compound, space group, method, remark, RPBE dissociative adsorption energy of N2 (adjacent fragments) [eV]
NiCeSi(11-20), "P6_3/mmc, No. 194", RPBE, "on (11−20), nearest to Si", -2.26
B2 OsTi(110), -, RPBE, "on (110), nearest to Os and Ti", -1.08
Ru2MoTiAs2(010), "P2_1/m, No. 11", RPBE, "on (010), nearest to Mo", -3.33